Computed values

With r²SCAN, we obtain for Sc2Hf5Ti2N10 (Cmcm, No. 63) a volume per atom of 11.1 Å³/atom.
Calculations on BiTiRuO6 (P312, No. 149) with r2SCAN+rVV10 yield a volume per atom of 12.5 Å³/atom.
With r2SCAN+D4, we obtain for Li4Ge(C6H4O2N)(C6H4O3N)3·4H2O (P1) a volume per atom of 9.8 Å³/atom.
With HSE06, we obtain for Cs2HfO3 (Cmcm) a volume per atom of 21.7 Å³/atom.
Calculations on K2NaInSb2 (Ibam, No. 72) with r²SCAN yield a volume per atom of 34.6 Å³/atom.
With r²SCAN, we obtain for Sc8Zr4Co2Ru3Al (Immm, No. 71) a volume per atom of 19.9 Å³/atom.
With r²SCAN, we obtain for KCo4Si8 (P-3m1, No. 164) a volume per atom of 15.1 Å³/atom.
With r2SCANh, we obtain for Ca24PdSn3O32 (Amm2, No. 38) a volume per atom of 14.2 Å³/atom.